First-principles data

Within transition-state theory on rev-vdW-DF2//r2SCAN+rVV10 (no better than guessing on published processes), the initial uptake of HfCl4 after the inhibitor butylphosphonic acid (100 Pa; a layer with a one-molecule gap in each cell wherever it stays) on clean Cu(111) compared with amorphous SiO2 with an OH density of 4.1 nm⁻² (precursor supplied at 10 Pa) (remark: this method missed its lab check on sticking probabilities; first steps on ideal surfaces, not a film's selectivity; one patch of a glass that a learned potential made; the slab has a lower form; this approach missed its lab check on selectivity; uptake on Cu(111) is rough; uptake on SiO2 may be too high) is found to have a decadic logarithm of the uptake rate ratio r(Cu(111))/r(SiO2) at 150 °C of -13.9, a decadic logarithm of the uptake rate ratio r(Cu(111))/r(SiO2) at 250 °C of -12.1 and a decadic logarithm of the uptake rate ratio r(Cu(111))/r(SiO2) at 350 °C of -10.9.